Calculated properties

Formula, Symmetry, Case, Theory, Density of states at the Fermi level [states/(eV atom)]
Ir, "Fm-3m, #225", "Ta randomly substituted for Ir, N_defects/N_sites = 2.9/100", PBEsol, 0.88